Q: What does HSE06 give for a neutral Tl interstitial in TlMnAlF6 (thallium manganese aluminum fluoride) (space group P312) (27 atoms per supercell)?
A: The calculated maximum bandgap in the neighbourhood of the Fermi energy is 4.381 eV, the calculated energy gap between occupied and unoccupied states is 0.000 eV, the net magnetic moment of the simulation cell (spin only) is 16 μB and the largest atomic spin magnetic moment is 4.644 μB.

Q: What does PBEsol give for the (110) facet of IrNiO4 (iridium nickel oxide) (space group I4_1md) (4.4 Å thick film) (remark: doubtful)?
A: The largest atomic spin magnetic moment is 0.278 μB.

Task: estimate the r²SCAN result for GeCu2O4 (space group Fddd).
Answer: length of lattice vector a 7.879 angstrom, lattice constant b 7.879 angstrom and length of lattice vector c 9.772 angstrom

Task: estimate the r²SCAN result for the (100) surface of CaRu2As2 (space group I4/mmm) (4.2 Å film).
Answer: average nearest-neighbor distance 2.514 angstrom, film thickness (nucleus to nucleus) 2.675 angstrom and closest atom–atom distance 2.422 angstrom